First-principles data

When Ga₂InLaPd (Imm2) (biaxially strained by +4.5% in the (100) plane) is calculated with PBEsol, the mean density of states in a window of roughly ±0.2 eV centred on EF is 0.591 states/eV per atom, the strain energy per atom is 33.15 meV/atom and the mean in-plane stress (negative in compression) is 4.945 GPa.

When AlB2-type B₂Ta (+3.6% [112̄0] uniaxial strain, lateral dimensions fixed) is calculated with r2SCAN, the mean density of states in a window of roughly ±0.2 eV centred on EF is 0.332 states/eV per atom, the mean Fermi speed is 8.724 10⁵ m/s, the strain energy per atom is 20.72 meV/atom and the tension-positive uniaxial stress is 19.06 GPa.

We ran PBEsol+SOC on GaNiPdRh (F4̄3m) and found that its mean density of states in a window of roughly ±0.2 eV centred on EF is 1.153 states/eV per atom, its maximum atom-resolved spin moment is 0.547 μB and its maximum on-site orbital magnetic moment (absolute value) is 0.077 μB.

When AuCuIn2 (P-6m2) is calculated with LDA, the mean density of states in a window of roughly ±0.2 eV centred on EF is 0.395 states/eV per atom.